LAK ΔSCF on r²SCAN geometries gives a hydroxyl's O at an O vacancy holding two H (charge +2) in amorphous oxide with a metal composition of In:Ga:Zn = 1:1:4 (remark: a learned potential made the glass) a 1-standard-deviation spread of the O 1s XPS chemical shift over 4 sites of 0.41 eV.

one-shot HSE06 on r²SCAN+rVV10 orbitals and geometries gives a free-standing (101) film of 4 cation layers cut from polar orthorhombic (Pca21) ZrO2 (polar axis c, 1×2 cell, with 1 × (O²⁻ added on the positive face and O²⁻ taken off on the negative face) per 74 Å² cell) (remark: not checked against measurements; it may have no barrier to the lower form; only metastable; the k-mesh can miss a band edge) an ionisation energy of the positively polarised face of 6.89 eV, an ionisation energy I of the surface with negative bound charge of 6.93 eV, an electron affinity E_vac − E_C on the side with positive bound polarization charge of 2.34 eV, an electron affinity (EA) on the face with negative polarisation charge of 2.37 eV and a calculated band gap E_g (counting any surface states) of 4.56 eV.

r²SCAN + spin-orbit coupling predicts that KAu4In2 in I4/mcm (r2SCAN structure) has a product of bulk resistivity and electron mean free path for current along a, with constant mean free path of 31.5 ×10⁻¹⁶ Ω m², a ρ₀λ product along c (constant mean free path approximation) of 11.1 ×10⁻¹⁶ Ω m² and a ρλ product (constant mean free path, from the direction-averaged conductivity) of 19.5 ×10⁻¹⁶ Ω m².

r²SCAN-D4//ωB97X-D3(BJ) predicts that the dipolar dissociation (DD) channel e⁻ + TaFCl4 → Cl⁻ + [TaFCl3]⁺ + e⁻ (gas phase) (remark: not checked against measurements) has a thermochemical threshold at 0 K of 7.53 eV.

r²SCAN with HSE06 band edges predicts that Cr_Si in α-quartz SiO2 in P3_221, #154 (remark: the carriers may be the host's own; a charge may not be stable; this method missed its lab check) has a q_max (stable charge states) of 2 e.

r²SCAN+rVV10 predicts that TiO2 anatase ((001) thin film, in-plane strain 50% of that for lattice matching to SrRuO3, film space group I41/amd) (remark: not checked against measurements) has an energy of the strained cell relative to the stress-free cell of 21.2 meV per formula unit, a ½(σ_11 + σ_22) in the film plane (positive when tensile) of 5.6 GPa and a biaxial strain (positive = tensile) of 1.79 %.

ωB97M-V without VV10//ωB97X-D3(BJ) gives gaseous AlHCl (name: chlorohydridoaluminium) a magnitude of the dipole moment of 1.67 D.

PBE0-D3(BJ)//ωB97X-D3(BJ) gives the loss of OH from GaH(OH) to give GaH in the gas phase (remark: not checked against measurements) a ΔE_diss(0 K) of 2.91 eV.